Calculated properties

r²SCAN+U predicts that rhombohedral magnesium iron tantalum oxide Mg2FeTaO6 [R3] has a one-dimensional rms displacement of Mg atoms at 298 K of 0.072 Å, a one-dimensional rms displacement of Fe atoms at 298 K of 0.063 Å, a one-dimensional rms displacement of Ta atoms at 298 K of 0.054 Å and a one-dimensional rms displacement of O atoms at 298 K of 0.071 Å.
HSE06 with spin–orbit coupling predicts that hole carriers in orthorhombic SrAl2SiO3N2 [P2_12_12_1] (remark: The holes are so heavy that they may hop rather than move in bands, which the calculation assumes) has a peak τ-scaled power factor σS²/τ at room temperature of 6.9 ×10¹⁰ W/(m K² s), a peak τ-scaled power factor σS²/τ at 600 K of 9.2 ×10¹⁰ W/(m K² s) and a peak τ-scaled power factor σS²/τ at 900 K of 9.6 ×10¹⁰ W/(m K² s).